Computed values

Sr2MnAlS5 [P1] by HSE06 → calculated minimum direct band gap 1.31 eV